DFT results

rhombohedral GeTe (space group R-3m, rhombohedral) | SCAN | density of states N(E) averaged over approximately EF ± 0.2 eV: 0.054 states/eV per atom